Simulation summary

Crystal & Symmetry & Case & Method & Remark & Result \\
\hline
TlInTiF6 & Cm & (010) surface, 9.1 Å film & r2SCAN meta-GGA & - & CBM depth below vacuum 3.98 eV \\
V3WCo4Ge4 & Pm & - & SOGGA & - & density of states within about 0.4 eV of the Fermi energy 0.874 states/eV per atom \\
CoIr$_{5}$ & P2/m & - & GGA-PBEsol & - & density of states within about 0.4 eV of the Fermi energy 1.156 states/eV per atom \\
AuBa(100) surface & Pnma & 16.5 Å thin film & MACE-MPA-0 (machine-learned potential) & - & E$_{surf}$ 0.39 J m⁻² \\
Nb6WC2N5 & P1 & neutral Nb vacancy (site 1 of 6), 28-atom cell & GGA-PBEsol & doubtful: the average over energy may be far from the value at the Fermi level itself, and can even change the other way & density of states within about 0.4 eV of the Fermi energy 0.312 states/eV per atom \\
InMgSrBa & F$\bar{4}$3m & - & r2SCAN+SOC & - & density of states within about 0.4 eV of the Fermi energy 0.744 states/eV per atom \\
ScS & P63/mmc & W substituting for Sc, 1 in 18 & r2SCAN-L & - & density of states within about 0.4 eV of the Fermi energy 0.594 states/eV per atom \\
AuV$_{6}$ & R$\bar{3}$ & - & r2SCAN+D3(BJ)-ATM+SOC & - & density of states within about 0.2 eV of the Fermi energy 0.901 states/eV per atom \\